TaVIr2O8 (Immm), +1% biaxial strain in the (001) plane | AM05 | mean density of states in a window of roughly ±0.4 eV centred on EF 0.423 states/eV per atom | DOS spin polarization near EF 31.46 % | largest on-site spin moment 1.078 μB
V6Mo3TiCr2 (Immm) | LDA | mean density of states in a window of roughly ±0.4 eV centred on EF 1.173 states/eV per atom
rhombohedral C4 Nb1 Ti7 (#160) | HSE | mean density of states in a window of roughly ±0.4 eV centred on EF 0.364 states/eV per atom | isotropic shear modulus μ (Hill approximation) 74.01 GPa | E_VRH 192.1 GPa | single-crystal elastic constant C11 295.8 GPa | single-crystal elastic constant C12 105.6 GPa | single-crystal elastic constant C13 71.80 GPa
Ba2Sc2AsP (Imma) | HSE | mean density of states in a window of roughly ±0.4 eV centred on EF 0.581 states/eV per atom | max. Γ phonon freq. (computed cell) 308.7 cm⁻¹ | ΔH_mix relative to BaScAs (P4/nmm) and BaScP (P4/nmm) 2.372 meV/atom
tetragonal Ag1 Ca4 Zn1 (#97) | GGA-PBEsol | mean density of states in a window of roughly ±0.4 eV centred on EF 0.829 states/eV per atom | max. Γ phonon freq. (computed cell) 177.7 cm⁻¹
CrNi2PtN (P4/mmm) | HSE | mean density of states in a window of roughly ±0.4 eV centred on EF 0.347 states/eV per atom | DOS spin polarization near EF -0.33 % | largest on-site spin moment 2.617 μB
tetragonal Gd3 Hf1 O1 (#115) | HSE12s | mean density of states in a window of roughly ±0.4 eV centred on EF 0.634 states/eV per atom | largest on-site spin moment 7.171 μB
monoclinic Al3 Ga2 O8 (#12) | GGA-PBEsol | mean density of states in a window of roughly ±0.4 eV centred on EF 0.384 states/eV per atom
tetragonal Au1 Hf4 Ir1 (#123) | r²SCAN | mean density of states in a window of roughly ±0.4 eV centred on EF 0.525 states/eV per atom
monoclinic Fe2 La1 Si1 (#12) | r²SCAN | mean density of states in a window of roughly ±0.4 eV centred on EF 0.751 states/eV per atom | DOS spin polarization near EF -19.24 % | largest on-site spin moment 2.164 μB
trigonal Hf1 Pt4 Se9 Te1 (#156), +2.4% (0001) biaxial strain | rVV10 | mean density of states in a window of roughly ±0.4 eV centred on EF 0.308 states/eV per atom | strain energy 11.47 meV/atom | mean in-plane normal stress in the tension-positive convention 3.197 GPa
trigonal Hf1 N3 Ti1 W1 (#164), at the lattice parameters of HfZrTiN3 | HSE | mean density of states in a window of roughly ±0.4 eV centred on EF 0.402 states/eV per atom